DFT results

With RPBE, we obtain for the (100) In3Pt7 surface (C2/m) an E_ads(O) from RPBE of 1.60 eV, a RPBE-calculated adsorption energy E_ads for CO of -1.25 eV and a difference in adsorption energy (O minus CO) calculated with the RPBE functional of 2.847 eV. With RPBE, we obtain for the (112) In5RhY surface (P4/mmm) (slab: large) an E_ads(O) from RPBE of -0.85 eV, a RPBE-calculated adsorption energy E_ads for CO of -1.45 eV and a difference in adsorption energy (O minus CO) calculated with the RPBE functional of 0.595 eV. Calculations on the (010) surface of Sc2Co5B4 (Pbam) (slab: large) with RPBE yield an E_ads(O) from RPBE of -2.07 eV. With RPBE, we obtain for the (201) surface of Tb2MgPd2 (P4/mbm) an E_ads(O) from RPBE of -2.66 eV. Calculations on the (110) CuIn4Li surface (I4/mcm) with RPBE (remark: relaxed again to a volume 9% larger than its try's) yield an E_ads(O) from RPBE of -0.27 eV, a RPBE-calculated adsorption energy E_ads for CO of -0.28 eV and a difference in adsorption energy (O minus CO) calculated with the RPBE functional of 0.02 eV. Calculations on the (001) BCCoTh surface (P4/nmm) with RPBE yield an E_ads(O) from RPBE of -1.145 eV. With RPBE, we obtain for the (112) BiGaGe2 surface (I-42d) (remark: relaxed again to a volume 9% larger than its try's) an E_ads(O) from RPBE of 0.07 eV. Calculations on the (100) CoNi2Ti surface (Amm2) with RPBE yield an E_ads(O) from RPBE of -1.085 eV, a RPBE-calculated adsorption energy E_ads for OOH of 2.71 eV and a difference in adsorption energy (O minus OOH) calculated with the RPBE functional of -3.80 eV. With RPBE, we obtain for the (010) AgGa5Rh6 surface (Cmmm) an E_ads(O) from RPBE of 0.909 eV, a RPBE-calculated adsorption energy E_ads for OOH of 3.63 eV and a difference in adsorption energy (O minus OOH) calculated with the RPBE functional of -2.72 eV. Calculations on the (110) alpha-As2Cu2O7 surface with RPBE (remark: relaxed again to an a axis 8% longer than its try's) yield an E_ads(O) from RPBE of 3.52 eV, an E_ads(Cl) from RPBE of 0.89 eV and a RPBE adsorption energy difference E_ads(O) − E_ads(Cl) of 2.63 eV. Calculations on B2Mo3 (P4/mbm) with RPBE yield an E_ads(O) from RPBE of -1.28 eV, an E_ads(C) from RPBE of 1.91 eV and a RPBE adsorption energy difference E_ads(C) − E_ads(O) of 3.19 eV. With RPBE, we obtain for the (110) surface of Pd3Te2 (Cmcm) an E_ads(O) from RPBE of 2.372 eV, a RPBE-calculated adsorption energy E_ads for OOH of 4.56 eV and a difference in adsorption energy (O minus OOH) calculated with the RPBE functional of -2.19 eV. With RPBE, we obtain for the (100) surface plane of low-temperature covellite (CuS) an E_ads(O) from RPBE of 1.65 eV. Calculations on the (112) AlFe6Ge surface (P4/mmm) with RPBE yield an E_ads(O) from RPBE of -0.189 eV. With RPBE, we obtain for the (111) o-BFe3 surface (slab: large) an E_ads(O) from RPBE of -0.967 eV. Calculations on the (001) CuTa2 surface (P4/nmm) with RPBE yield an E_ads(O) from RPBE of -1.39 eV.